DFT results

compound  space group  theory  remark  maximum site-projected spin moment [Bohr magnetons]
gadolinium niobate (GdNbO4)  I41/amd  DFT-PBEsol  -  6.787
H2InFeO4  Pm  DFT-PBE  not the ground state  4.020
MgCoGaO4  Imma  DFT-r2SCAN  -  0.000
Cs2RbNi3F9  P63/mmc  DFT-r2SCAN  -  1.740